Calculations on Pb3SeTe2 (Immm) with SevenNet-0 (machine-learned potential) yield a volume of 33.6 Å³ per atom.
Calculations on a 2D form of SiAs (silicon arsenide) with DFT (PBEsol) yield an electron affinity of 3.77 eV.